Simulation summary

Calculations on CrHfC (space group No. 156) with PET-OMat-S (machine-learned potential) yield a C44 of 40.81 GPa, a ν (Hill average) of 0.317, a vL (polycrystal) of 4.815 km s⁻¹, a vt (polycrystal) of 2.492 km s⁻¹ and an elastic-constant Debye temperature TD of 353.4 K.
With PET-OMAD-S (machine-learned potential), we obtain for In3As2Sb (space group No. 156) a C44 of 18.79 GPa, a ν (Hill average) of 0.301, a calculated Vickers hardness (empirical relation) of 3.283 GPa, a vL (polycrystal) of 3.683 km s⁻¹, a vt (polycrystal) of 1.966 km s⁻¹ and an elastic-constant Debye temperature TD of 209.7 K.
Calculations on Hg2MgSeTe2 (space group No. 156) with PET-MAD-S 1.6 (machine-learned potential) yield a C44 of 6.90 GPa, a ν (Hill average) of 0.395, a vL (polycrystal) of 2.837 km s⁻¹, a vt (polycrystal) of 1.183 km s⁻¹ and an elastic-constant Debye temperature TD of 124.5 K.
Calculations on GaInSe2 (space group No. 187) with SevenNet-0+D3(BJ) (machine-learned potential) yield a C44 of 8.10 GPa.
Calculations on HgCd2Te3 (space group No. 156) with PET-OMat-S+D3(BJ) (machine-learned potential) yield a C44 of 8.86 GPa, a ν (Hill average) of 0.374, a vL (polycrystal) of 2.872 km s⁻¹, a vt (polycrystal) of 1.288 km s⁻¹ and an elastic-constant Debye temperature TD of 132.4 K.
Calculations on InBaBO3F2 (space group No. 190) with SevenNet-0 (machine-learned potential) yield a C44 of 22.50 GPa.
Calculations on Co3WSi4 (space group No. 146) with SevenNet-l3i5 (machine-learned potential) yield a C44 of 65.29 GPa.
With CHGNet 0.3.0 (machine-learned potential), we obtain for La3FeAl2O9 (space group P4/mmm) a C44 of 89.92 GPa, a ν (Hill average) of 0.289, a vL (polycrystal) of 6.745 km s⁻¹, a vt (polycrystal) of 3.671 km s⁻¹ and an elastic-constant Debye temperature TD of 540.6 K.
With PET-OMAD-S (machine-learned potential), we obtain for InGaN2 (space group P3m1) a C44 of 55.38 GPa.
When ZrC (Fm-3m) is measured, the C44 is 159.3 GPa (single crystal, 298 K, carbon-deficient, ZrC0.89 to ZrC0.94), the Poisson's ratio is 0.19 (298 K), the longitudinal speed of sound is 8.24 km/s (298 K) and the Debye temperature is 700 K (from elastic constants, per gram-atom of alloy). With GGA-PBE, we obtain for B1 zirconium carbide a C44 of 153.1 GPa, a ν (Hill average) of 0.205, a vL (polycrystal) of 8.195 km s⁻¹, a vt (polycrystal) of 4.992 km s⁻¹ and an elastic-constant Debye temperature TD of 696.8 K.
Calculations on Sc3Al2GaN6 (space group R3) with PET-OMAD-S (machine-learned potential) yield a C44 of 66.14 GPa, a ν (Hill average) of 0.323, a vL (polycrystal) of 8.003 km s⁻¹, a vt (polycrystal) of 4.094 km s⁻¹ and an elastic-constant Debye temperature TD of 589.6 K.
When CdTe (F-43m) is measured, the Poisson's ratio is 0.4, the longitudinal speed of sound is 3.08 km/s and the Debye temperature is 158 K. When CdTe (zincblende, F-43m) is measured, the transverse speed of sound is 1.7 km/s (300 K). Calculations on NaCl-type cadmium telluride with WC yield a C44 of 16.03 GPa, a ν (Hill average) of 0.331, a vL (polycrystal) of 3.670 km s⁻¹, a vt (polycrystal) of 1.844 km s⁻¹ and an elastic-constant Debye temperature TD of 205.9 K.
As measured, HgTe (F-43m) has a Poisson's ratio of 0.35 (290 K, Hill average from single-crystal stiffnesses), a longitudinal speed of sound of 2.76 km/s (298 K) and a Debye temperature of 141.5 K. Calculations on cinnabar mercury telluride with PET-MAD-S 1.6 (machine-learned potential) yield a C44 of 12.06 GPa, a ν (Hill average) of 0.291, a vL (polycrystal) of 1.726 km s⁻¹, a vt (polycrystal) of 0.937 km s⁻¹ and an elastic-constant Debye temperature TD of 96.76 K.
Calculations on Fe2RuBiO6 (space group No. 146) with SevenNet-l3i5 (machine-learned potential) yield a C44 of 39.14 GPa, a ν (Hill average) of 0.369, a vL (polycrystal) of 5.212 km s⁻¹, a vt (polycrystal) of 2.375 km s⁻¹ and an elastic-constant Debye temperature TD of 345.5 K.
With MACE-MPA-0 (machine-learned potential), we obtain for Hg4SSeTe2 (space group R3m) a C44 of 12.54 GPa, a ν (Hill average) of 0.333, a vL (polycrystal) of 2.802 km s⁻¹, a vt (polycrystal) of 1.402 km s⁻¹ and an elastic-constant Debye temperature TD of 145.9 K.
With MACE-MPA-0 (machine-learned potential), we obtain for Nb3AlC2 (space group P63/mmc) a C44 of 127.6 GPa, a ν (Hill average) of 0.273, a vL (polycrystal) of 7.481 km s⁻¹, a vt (polycrystal) of 4.183 km s⁻¹ and an elastic-constant Debye temperature TD of 579.9 K.